Calculations on polar orthorhombic (Pca21) HfO2 with Zr on 75% of the cation sites (stress-free, one quasi-random Zr24Hf8O64 cell, uniform polarization reversal with the polar and spacer layers swapping roles) with r2SCAN meta-GGA (remark: not checked against measurements; another path to the same state is lower) yield a switching barrier of 74.3 meV per formula unit.
Calculations on the reactant complex of the gas-phase ligand exchange Ni(tmeda)Cl2 + AlH3 → NiH(tmeda)Cl + AlH2Cl (triplet; tmeda: tetramethylethylenediamine) with ωB97X-D3(BJ) yield an entropy at 298 K and 1 bar relative to the separated reactants of -148.6 J/(mol K), a total Hirshfeld charge on the first reactant's atoms of 0.34 e and a net spin population on the first reactant's atoms of 2.00.
Calculations on a Ga atom (bonded to 5 O; to 6 O without the defect; 2.80 Å from the defect) at interstitial H (charge -1; as a hydroxyl; nearest metals Ga at 2.4 Å, Ga at 2.7 Å, In at 2.7 Å, Ga at 2.8 Å and Ga at 3.1 Å) in amorphous In-Ga-Zn oxide (In:Ga:Zn = 2:1:1) with r2SCAN meta-GGA (remark: not checked against measurements; a learned potential made the glass; the structure isn't a minimum in HSE06; it may ionize in a larger cell; metals trap two of the electrons, and in HSE06 such forms are almost never as stable as charge +1; without the cell's charged background, about 0.2 eV higher per unit of positive charge; with the core hole its sign may differ) yield an initial-state Ga 1s binding-energy shift (relative to its element's mean in the defect-free film) of 0.11 eV and an initial-state Ga 1s binding-energy shift (relative to the same atom without the defect) of 0.05 eV.
With ωB97M-V//ωB97X-D3(BJ), we obtain for the gas-phase dissociative ionization e⁻ + BMe2(PH3) → BMe(PH3)⁺ (rearranged) + CH3 + 2 e⁻ (remark: not checked against measurements; a structure keeps a stray imaginary mode) a thermochemical threshold energy at 0 K of 9.63 eV.